Simulation summary

At the PBE0-D3(BJ) on r2SCAN+rVV10 geometries level, the reaction Si-O + NH3 → Si-NH2 + H-O of one molecule with one Si-O bond in amorphous SiO2 of ordinary density, built by bond switching (mean over 3 typical bonds) (remark: barely checked against measurements; the glass is a bond-switching model; probably about 0.2 eV too low, to judge by coupled cluster on molecules; at some sites the attacked bond doesn't fully break) shows a transition state energy E_TS (referenced to the free gas and pristine glass) of 1.88 eV.